DFT results

| crystal | space group | case | functional | ionization energy [eV] |
|---|---|---|---|---|
| monoclinic MgFeSi2O6 (110) surface | C2/c, no. 15 | terminated by O over Fe, from the bulk band edges | r2SCAN+U | 5.83 |